Simulation summary

* Zr(NEtMe)4 adsorbed on a free monolayer of MoS2, molecular adsorption, coverage 0.72 nm⁻²: r2SCAN+rVV10 closest nonbonded contact between adsorbate Zr and surface S 3.89 Å, largest-magnitude change in Zr-N bond length on adsorption (signed) 0.017 Å, largest-magnitude change in C-N bond length on adsorption (signed) 0.010 Å